Computed values

r2SCAN gives a (001) slab of tetragonal Ta5C4 (I4/m, No. 87) (slab: large) a ΔE_F* (r2SCAN) of -1.808 eV. r2SCAN predicts that the (10-10) surface of Ti2SiN (P63/mmc) has a ΔE_F* (r2SCAN) of -1.883 eV. r2SCAN predicts that a (100) slab of monoclinic Zr8C2O (C2/m, No. 12) (slab: large) has a ΔE_F* (r2SCAN) of -2.784 eV. r2SCAN predicts that the (001) surface of WSi (P4/nmm) has a ΔE_F* (r2SCAN) of -1.809 eV. r2SCAN gives orthorhombic Ti4ZnGa3 (Fmmm, No. 69) a ΔE_F* (r2SCAN) of -1.802 eV. r2SCAN predicts that a (001) slab of tetragonal TiNb4C4 (I4/m, No. 87) has a ΔE_F* (r2SCAN) of -1.57 eV.